Simulation summary

scheelite-type strontium molybdate (I41/a), +1.5% (001) biaxial strain, out-of-plane dimension fixed by sX-LDA => calculated energy gap 5.0 eV
α-zirconium monosilicide (Pnma) by DFT-HSE06 => calculated energy gap 0.0 eV [measured: band gap 0 eV (B27, metallic, no gap)]
magnesium calcium oxide (MgCaO2) (R-3m), in the unit cell of MgCdO2 by DFT-HSE06 => calculated energy gap 6.1 eV
Ta-Co compound Ta2Co (I4/mcm), (001)-plane biaxial strain: -1% by DFT-PBEsol => calculated energy gap 0.0 eV [measured: unstrained Ta2Co (C16, I4/mcm): band gap 0 eV (a metal, no gap)]